DFT results

r²SCAN+rVV10 run on hydroxyl-terminated α-Al2O3(0001), 15.3 bridging OH per nm², reaction O-H* + TiCl4 → O-TiCl3* + HCl (first ligand exchange), 1.37 nm² supercell (remark: this method missed its lab check on barriers; the path ends above the lowest product, and the step's own rise may be far lower) finished: overall activation energy, largest rise from any state to a later one, with desorption included = 1.19 eV